Crystal, Space group, System, Functional, Result
tetragonal Cd3Mg2S4Te, I-4m2, "silver at the cadmium position (Ag_Cd) (next to 4 S), 1 in 15", r²SCAN, unit-cell parameter a 4.181 Å; lattice constant c 29.63 Å; avg. dopant–NN distance (4 neighbors) 2.576 Å; ΔV/V (per-atom volumes) -0.260 %
MgAg6Al, P4/mmm, -, r²SCAN, unit-cell parameter a 5.763 Å; lattice constant c 4.106 Å
Th3P4-type Zr3N4, -, "rhodium at the zirconium position (Rh_Zr), 8.33% Rh", r²SCAN, unit-cell parameter a 6.783 Å; avg. dopant–NN distance (8 neighbors) 2.335 Å; ΔV/V (per-atom volumes) 0.293 %
rhombohedral Tl2BaS2, R-3m, -, r2SCAN+rVV10, unit-cell parameter a 4.388 Å; lattice constant c 27.78 Å; crystallographic density D_x 6.563 g/cc; avg. NN distance r_NN 3.012 Å; average nearest-neighbor distance around Ba (CN = 6) 3.137 Å
trigonal AlIn3N3As, P3m1, -, r²SCAN, unit-cell parameter a 3.647 Å; lattice constant c 11.87 Å
Y2PtGa8, P4/mmm, -, r²SCAN, unit-cell parameter a 4.318 Å; lattice constant c 11.02 Å
orthorhombic ZrLa2O5, Cmcm, "calcium at the lanthanum position (Ca_La), 1 in 8", HSE06, unit-cell parameter a 4.207 Å; unit-cell parameter b 11.93 Å; lattice constant c 11.13 Å; avg. dopant–NN distance (6 neighbors) 2.380 Å; ΔV/V (per-atom volumes) -0.725 %
cubic MoNbBa2O6, Fm-3m, "chromium at the molybdenum position (Cr_Mo), 1 in 4", r²SCAN, unit-cell parameter a 8.168 Å; avg. dopant–NN distance (6 neighbors) 2.049 Å; ΔV/V (per-atom volumes) -1.381 %
orthorhombic TiZrGe2O8, Cmm2, -, PBEsol, unit-cell parameter a 6.399 Å; unit-cell parameter b 6.502 Å; lattice constant c 6.042 Å
HfTi5V2N4, Pm, "Mo substituting for V (site 1 of 2), 16.7% Mo", r²SCAN, unit-cell parameter a 6.873 Å; unit-cell parameter b 3.028 Å; lattice constant c 7.068 Å; avg. dopant–NN distance (3 neighbors) 2.131 Å; ΔV/V (per-atom volumes) 0.504 %
trigonal Ti3HfAs2P2, P3m1, "selenium at the phosphorus position (Se_P) (next to 6 Ti), 1 in 8", r²SCAN, unit-cell parameter a 3.616 Å; lattice constant c 12.02 Å; avg. dopant–NN distance (6 neighbors) 2.567 Å; ΔV/V (per-atom volumes) 0.868 %
tetragonal Rh2PdSe4, I41/amd, -, r²SCAN, unit-cell parameter a 7.354 Å; lattice constant c 10.40 Å
tetragonal Al2NiRu2Ti, P4mm, "molybdenum at the titanium position (Mo_Ti), 1 in 4", r²SCAN, unit-cell parameter a 3.037 Å; lattice constant c 8.680 Å; avg. dopant–NN distance (14 neighbors) 2.756 Å; ΔV/V (per-atom volumes) 0.371 %
monoclinic CuLaS2, P21/c, "selenium at the sulfur position (Se_S) (3-fold site), 1 in 16", r²SCAN, unit-cell parameter a 6.609 Å; unit-cell parameter b 7.336 Å; lattice constant c 6.958 Å; avg. dopant–NN distance (3 neighbors) 2.543 Å; ΔV/V (per-atom volumes) 0.679 %
orthorhombic ZnPdBaSb2, Cmme, "bismuth at the antimony position (Bi_Sb) (4-fold site), 1 in 12", r²SCAN, unit-cell parameter a 6.805 Å; unit-cell parameter b 6.809 Å; lattice constant c 10.99 Å; avg. dopant–NN distance (4 neighbors) 2.829 Å; ΔV/V (per-atom volumes) 0.630 %
orthorhombic V2Zn3O8, Cmce, "copper at the zinc position (Cu_Zn) (site 1 of 2), 1 in 6", r²SCAN, unit-cell parameter a 6.112 Å; unit-cell parameter b 11.57 Å; lattice constant c 8.160 Å; avg. dopant–NN distance (6 neighbors) 2.097 Å; ΔV/V (per-atom volumes) 0.193 %
tetragonal AlZn5Ag2, I4/mmm, -, r²SCAN, unit-cell parameter a 5.547 Å; lattice constant c 7.848 Å
anorpiment (As2S3), -, "antimony at the sulfur position (Sb_S) (site 5 of 6), 1 in 24", r2SCAN+D3(BJ), unit-cell parameter a 5.798 Å; unit-cell parameter b 8.791 Å; lattice constant c 10.30 Å; avg. dopant–NN distance (2 neighbors) 2.665 Å; ΔV/V (per-atom volumes) 1.051 %
monoclinic TiS3, P21/m, "rhodium at the sulfur position (Rh_S) (site 2 of 3), 1 in 24", r2SCAN+D3(BJ), unit-cell parameter a 4.932 Å; unit-cell parameter b 3.395 Å; lattice constant c 8.649 Å; mean separation between the doped site and its nearest neighbour (NN) 2.263 Å; ΔV/V (per-atom volumes) -2.052 %
Cu6ZnGa, P-6m2, "Pd substituting for Cu (site 1 of 2), 1 in 18", r²SCAN, unit-cell parameter a 5.160 Å; lattice constant c 4.218 Å; avg. dopant–NN distance (12 neighbors) 2.614 Å; ΔV/V (per-atom volumes) 1.356 %
trigonal Sn3Cu8Sc, P3m1, -, r²SCAN, unit-cell parameter a 4.994 Å; lattice constant c 8.312 Å
orthorhombic CuGd2RbS4, Cmcm, "lutetium at the gadolinium position (Lu_Gd), 25% Lu", PBEsol, unit-cell parameter a 3.929 Å; unit-cell parameter b 13.60 Å; lattice constant c 13.56 Å; avg. dopant–NN distance (6 neighbors) 2.691 Å; ΔV/V (per-atom volumes) -1.630 %
In4Al12SnSb15, Imm2, -, r²SCAN, unit-cell parameter a 8.809 Å; unit-cell parameter b 8.854 Å; lattice constant c 25.31 Å
rhombohedral K2B2ZrO6, R-3m, "calcium at the potassium position (Ca_K), 1 in 8", r²SCAN, unit-cell parameter a 5.306 Å; lattice constant c 17.02 Å; avg. dopant–NN distance (9 neighbors) 2.664 Å; ΔV/V (per-atom volumes) -2.133 %